Calculated properties

When the tellurium–gallium complex (Te_As–Ga_As) in GaAs (charge 0, spin 1/2, about Cs symmetry, nucleus: As with 4 Ga at 2.43 to 2.49 Å, 3.96 Å from the atom with the most spin, mean of 2 alike) is calculated with DD-PBE0 on HSE06 geometries (remark: the isotropic part lacks core polarization), the isotropic ⁷⁵As hyperfine coupling a is 26.6 MHz and the axial ⁷⁵As hyperfine coupling b (A∥ = a + 2b) is 10.2 MHz.
We ran r²SCAN on a Zn atom (bonded to 4 O; 3.46 Å from the defect) at interstitial H (charge -1; as a hydroxyl; nearest metals Ga at 2.4 Å, Zn at 2.7 Å, Ga at 2.7 Å, Ga at 3.0 Å and Zn at 3.1 Å) in Ga-Zn-O in the amorphous phase (Ga:Zn at. ratio 2:1) (remark: such values missed their lab check; a learned potential made the glass; metals trap two of the electrons) and found that its quadrupole coupling C_Q of ⁶⁷Zn is 23.7 MHz and its field-gradient asymmetry η is 0.25.
We ran r²SCAN on HSE06 geometries on the fluorine–aluminum complex (F_O–Al_Si) in hafnon (HfSiO4) (charge -1, spin 1/2, about Cs symmetry, nucleus: O with 1 Si at 1.60 Å and 2 Hf at 2.14 to 2.18 Å, 2.14 Å from the atom with the most spin) (remark: this charge is never the stable one; the sign means little, as η is near 1) and found that its quadrupole coupling eQVzz/h of ¹⁷O is 2.57 MHz.
When the etch step (*O)3Si(OH) + HF(g) + H2O(g) → (*O)2SiF(OH) + *OH + H2O(g) (HF breaking the Si-O back bond, with H2O as the proton's relay) on amorphous SiO2 with a surface concentration of 1.4 free –OH sites/nm² (Si center with Si-O distances of 1.62, 1.64, 1.64 and 1.66 Å before reaction, 1.66 Å bond cleaved, 1.45 nm² simulation cell) is calculated with rev-vdW-DF2//r²SCAN+rVV10 (remark: not checked against measurements; one patch of a glass that a learned potential made; one site of one small amorphous model; the surface is metastable, as it has a lower form), the co-adsorption energy of both molecules before reaction (negative if bound) is -1.17 eV, the reaction energy (from the separated reactants to the separated products) is -1.91 eV, the reaction energy (from the separated reactants to the separated products, at the best site found) is -1.98 eV, the reaction energy (from the separated reactants to the adsorbed products, before desorption) is -2.54 eV and the desorption energy of the gaseous product is 0.64 eV.
When three-step thermal ALD of Ni on the Ni(111) surface with sequential NiCl2, CH3CH2I and H2 exposures (doses: 10 Pa for 2 s then 100 Pa for 10 s then 100 Pa for 10 s, with 5 s purges) is calculated with a mean-field microkinetic model on r²SCAN+rVV10//rev-vdW-DF2 (worse than guessing on published processes) (remark: this model missed its lab check; growth may be false or begin too cold, as the functionals may put it too far downhill; no growth of Ni, with solid NiCl2 favoured), the net Ni growth per cycle (100 °C) is 0.00 atoms/nm².
We ran r²SCAN+rVV10 on a free-standing (101) film of 8 cation layers cut from tetragonal (P42/nmc) Hf0.5Zr0.5O2 (indexed on a 3.6 × 3.6 × 5.2 Å cell, Hf and Zr in alternate planes, with 4 × (O replaced by 2 F) on each face per 45 Å² cell) (remark: not checked against measurements; it may have no barrier to the lower form; only metastable) and found that its change from the bulk in the spacing between cation layers 1 and 2 (counted from the face with the higher vacuum level) is 4.9 %, its change from the bulk in the spacing between cation layers 2 and 3 (counted from the face with the higher vacuum level) is 1.1 %, its change from the bulk in the spacing between cation layers 3 and 4 (counted from the face with the higher vacuum level) is 0.1 %, its change from the bulk in the spacing between cation layers 4 and 5 (counted from the face with the higher vacuum level) is 0.1 %, its change from the bulk in the spacing between cation layers 5 and 6 (counted from the face with the higher vacuum level) is 0.1 % and its change from the bulk in the spacing between cation layers 6 and 7 (counted from the face with the higher vacuum level) is 0.8 %.
When the complexation equilibrium [Cu(H2O)6]²⁺ + C5H8NO2⁻ ⇌ [Cu(C5H8NO2)(H2O)4]⁺ + 2 H2O in water (ligand, in any protonation state: L-prolinate) is calculated with PBE0-D3(BJ)/SMD//B3LYP-D4 with no outer waters (remark: the same calculation in ωB97M-V/SMD missed its lab check; the method's mean absolute error on like measurements is 10.0 log units), the log10 of the binding constant at 25 °C is 19.8.
When the band of the torsion of CH3 bonded to N (mixed with the skeletal bend at N bonded to two C and two La; one mode per cell) at the reacting site after the step SiMe3(NMe2) → SiMe3* + NMe2* on bare hexagonal La2O3(0001) (1.2 nm² cell) is calculated with PBEsol (remark: such values missed their lab check in r2SCAN+rVV10; the product may have lower forms; less sure, as it couples to atoms that were held), the harmonic wavenumber is 284 cm-1.